| Compound | Space group | Case | Method | Remark | Result |
|---|---|---|---|---|---|
| MoRu2Al | Fm-3m | In-for-Al substitution (In_Al), 1/8 substitution | SCAN | doubtful: it includes the strain energy of another functional's geometry | energy of substitution 2.26 eV |
| L11 NiCu | - | - | PBEsol | - | unit-cell edge length a 2.472 Å; c-axis lattice parameter 12.19 Å; ρ 9.438 g/cm3; mean nearest-neighbour (NN) spacing 2.472 Å; min. internuclear distance 2.472 Å |
| (110)-oriented FeNi3B2 surface | Fmm2 | 5.4 Å thick film | SevenNet-l3i5 (machine-learned potential) | - | surface energy per unit area 2.53 J/m^2 |
| (001)-oriented rock-salt hafnium nitride surface | Fm-3m | 6.7 Å thick film | PBE | - | density of states within about 0.2 eV of the Fermi energy 0.274 states/eV per atom |